Computed values

CoNiGeSi in Pm, under uniaxial strain of -2.4% in the [100] direction by RPBE => density of states within about 0.2 eV of the Fermi energy 0.374 states/eV per atom, ΔE vs. the undeformed cell 2.195 meV per atom, σ_uniaxial (tensile > 0) -2.515 GPa
HfZrSe4 in R-3m, +3% biaxial strain in the (0001) plane, other dimensions held by DFT-PBEsol => density of states within about 0.2 eV of the Fermi energy 0.293 states/eV per atom, ΔE vs. the undeformed cell 26.80 meV per atom, avg. in-plane stress (+ = tension) 6.393 GPa
PtCoSi2 in Pmc21 by DFT-PBE => density of states within about 0.2 eV of the Fermi energy 0.240 states/eV per atom
CaCuOTe in Cmcm by revTPSS => density of states within about 0.2 eV of the Fermi energy 0.240 states/eV per atom
Zr5CN4 in I4/m by DFT (LDA) => density of states within about 0.2 eV of the Fermi energy 0.286 states/eV per atom
RuAg3 in Cmmm by PW91 => density of states within about 0.2 eV of the Fermi energy 0.738 states/eV per atom, mean carrier speed at the Fermi energy 4.733 10⁵ m/s, spin polarization P close to the Fermi level -8.64 %, maximum atom-resolved spin moment 0.757 μ_B
ScGe2GaTe5 in P3m1 by rVV10 => density of states within about 0.2 eV of the Fermi energy 0.419 states/eV per atom
CaHgBiF in P4/nmm, lattice fixed to that of CaCdBiF by optB88-vdW => density of states within about 0.2 eV of the Fermi energy 0.125 states/eV per atom
WRh3 in P63/mmc by RPBE => density of states within about 0.2 eV of the Fermi energy 0.775 states/eV per atom
Hf2I3Br3 in Pm by DFT (LDA) (remark: doubtful) => density of states within about 0.2 eV of the Fermi energy 0.378 states/eV per atom
WMo3N2 in Imm2, under biaxial strain of +3% in the (001) plane, other dimensions fixed by DFT-PBE => density of states within about 0.2 eV of the Fermi energy 0.612 states/eV per atom, ΔE vs. the undeformed cell 47.42 meV per atom, avg. in-plane stress (+ = tension) 18.95 GPa
Hf3VC2N2 in R3m by LAK => density of states within about 0.2 eV of the Fermi energy 0.325 states/eV per atom